DFT results

Q: What does r2SCAN+rVV10 give for cubic FeNbTe (F-43m)?
A: The density is 8.80 g/cm^3, the energy above the convex hull of competing phases is 408 meV atom⁻¹, the atomization energy per atom is 4.67 eV atom⁻¹ and the DOS at EF is 0.78 per eV per atom.

Q: What does r2SCAN+rVV10 give for Bi4Te5 (C2/m)?
A: The density is 7.80 g/cm^3, the energy above the convex hull of competing phases is 20 meV atom⁻¹, the atomization energy per atom is 2.75 eV atom⁻¹ and the DOS at EF is 0.05 per eV per atom.

Q: What does r2SCAN+rVV10 give for triclinic GaCrGeS5 (P1)?
A: The density is 3.56 g/cm^3, the energy above the convex hull of competing phases is 29 meV atom⁻¹ and the atomization energy per atom is 3.99 eV atom⁻¹.

Task: estimate the r2SCAN+U+rVV10 result for La2CoSnO6 (P21/c).
Answer: density 7.04 g/cm^3

Q: What does r2SCAN give for orthorhombic YNi2Au3 (Imm2)?
A: The density is 13.36 g/cm^3, the energy above the convex hull of competing phases is 67 meV atom⁻¹, the atomization energy per atom is 4.39 eV atom⁻¹ and the DOS at EF is 0.37 per eV per atom.

Task: estimate the r2SCAN result for tetragonal Co9H5 (I4/mmm).
Answer: density 8.46 g/cm^3, energy above the convex hull of competing phases 104 meV atom⁻¹, atomization energy per atom 3.77 eV atom⁻¹ and DOS at EF 0.57 per eV per atom

Task: estimate the r2SCAN+rVV10 result for monoclinic WCu3As4 (Cm).
Answer: density 8.42 g/cm^3, energy above the convex hull of competing phases 48 meV atom⁻¹ and DOS at EF 0.29 per eV per atom

Q: What does r2SCAN give for orthorhombic Ni4Pd13Sn3 (Imma)?
A: The density is 11.05 g/cm^3, the energy above the convex hull of competing phases is 38 meV atom⁻¹, the atomization energy per atom is 4.36 eV atom⁻¹ and the DOS at EF is 0.48 per eV per atom.

Task: estimate the r2SCAN result for orthorhombic Ti3Ni3As (Pmm2) (spin-unpolarized).
Answer: density 7.04 g/cm^3, atomization energy per atom 5.05 eV atom⁻¹ and DOS at EF 0.372 per eV per atom

Task: estimate the r2SCAN+rVV10 result for trigonal WSe5 (P-3).
Answer: density 6.55 g/cm^3, energy above the convex hull of competing phases 75 meV atom⁻¹ and atomization energy per atom 3.88 eV atom⁻¹

Q: What does r2SCAN+rVV10 give for Ti2SiS5 (C2/m)?
A: The density is 3.10 g/cm^3, the energy above the convex hull of competing phases is 38 meV atom⁻¹, the atomization energy per atom is 5.04 eV atom⁻¹ and the DOS at EF is 0.23 per eV per atom.

Task: estimate the r2SCAN result for orthorhombic Zr2CuSi (Pmmn).
Answer: density 6.36 g/cm^3, energy above the convex hull of competing phases 41 meV atom⁻¹, atomization energy per atom 5.60 eV atom⁻¹ and DOS at EF 0.63 per eV per atom

Q: What does r2SCAN give for rhombohedral YCo (R-3m)?
A: The density is 5.36 g/cm^3, the energy above the convex hull of competing phases is -20 meV atom⁻¹, the atomization energy per atom is 4.54 eV atom⁻¹ and the DOS at EF is 0.58 per eV per atom.

Task: estimate the r2SCAN result for orthorhombic LaNiMn2N3 (Cmcm).
Answer: density 7.01 g/cm^3, energy above the convex hull of competing phases 35 meV atom⁻¹, atomization energy per atom 4.99 eV atom⁻¹ and DOS at EF 0.22 per eV per atom

Task: estimate the r2SCAN result for SrCu2F6 (Pnma).
Answer: density 4.61 g/cm^3, energy above the convex hull of competing phases 28 meV atom⁻¹ and atomization energy per atom 4.27 eV atom⁻¹

Q: What does r2SCAN give for monoclinic Ca2La2O5 (P21/c)?
A: The density is 5.06 g/cm^3, the energy above the convex hull of competing phases is 61 meV atom⁻¹ and the atomization energy per atom is 6.33 eV atom⁻¹.

Q: What does r2SCAN+rVV10 give for orthorhombic Ga2SiS5 (C2221)?
A: The density is 3.22 g/cm^3, the energy above the convex hull of competing phases is 14 meV atom⁻¹ and the atomization energy per atom is 4.06 eV atom⁻¹.

Q: What does r2SCAN+rVV10 give for Zr3Se5 (P-1)?
A: The density is 5.80 g/cm^3, the energy above the convex hull of competing phases is 9 meV atom⁻¹, the atomization energy per atom is 5.51 eV atom⁻¹ and the DOS at EF is 0.42 per eV per atom.

Q: What does r2SCAN+U give for hexagonal CoHf2O5 (P63/mmc)?
A: The density is 9.13 g/cm^3 and the energy above the convex hull of competing phases is 173 meV atom⁻¹.

Q: What does r2SCAN+rVV10 give for orthorhombic LuMg2H7 (C2221) (spin-unpolarized)?
A: The density is 4.09 g/cm^3 and the atomization energy per atom is 2.75 eV atom⁻¹.

Task: estimate the r2SCAN result for monoclinic Cd4BeO5 (P21).
Answer: density 6.91 g/cm^3, energy above the convex hull of competing phases 128 meV atom⁻¹ and atomization energy per atom 3.70 eV atom⁻¹

Task: estimate the r2SCAN result for monoclinic Ag3ScGeO5 (P21/c).
Answer: density 6.45 g/cm^3, energy above the convex hull of competing phases 82 meV atom⁻¹ and atomization energy per atom 4.59 eV atom⁻¹

Task: estimate the r2SCAN result for tetragonal Ni2Pd7Sb (P4/nmm).
Answer: density 11.17 g/cm^3, energy above the convex hull of competing phases 51 meV atom⁻¹, atomization energy per atom 4.20 eV atom⁻¹ and DOS at EF 0.79 per eV per atom

Q: What does r2SCAN give for orthorhombic SrCaGe (Pnma)?
A: The density is 3.64 g/cm^3, the energy above the convex hull of competing phases is -32 meV atom⁻¹ and the atomization energy per atom is 3.32 eV atom⁻¹.